{"compound": "MnB", "space_group": "Cmcm", "system": "neutral B vacancy, B-rich", "method": "r²SCAN", "formation energy [eV]": 2.19}
{"compound": "AuCu3-type UGe3", "space_group": "Pm-3m", "system": "V_U^{×}, U-rich", "method": "r²SCAN", "formation energy [eV]": 2.57}
{"compound": "TaAs", "space_group": "I41md", "system": "neutral As vacancy, As-rich", "method": "r²SCAN", "formation energy [eV]": 4.46}
{"compound": "sodalite-type Mg4P6N12S", "system": "V_S^{×}, S-rich", "method": "r²SCAN", "formation energy [eV]": 5.17}
{"compound": "BaFe4O7", "space_group": "P63/m", "system": "neutral Ba vacancy, Ba-rich", "method": "r2SCAN+U", "formation energy [eV]": 8.32}
{"compound": "Hf3Al3C5", "space_group": "P63/mmc", "system": "neutral C vacancy, site 4e at 0 0 0.15, C-rich", "method": "r²SCAN", "formation energy [eV]": 2.52}
{"compound": "Ba3Ti3O6(BO3)2", "space_group": "P-62m", "system": "V_O^{×}, site 3f at 0.74 0 0, O-rich", "method": "r²SCAN", "formation energy [eV]": 4.37}
{"compound": "ordered Hf0.25Ti0.75N", "space_group": "Pm-3m", "system": "V_Ti^{×}, Ti-rich", "method": "r²SCAN", "formation energy [eV]": 2.46}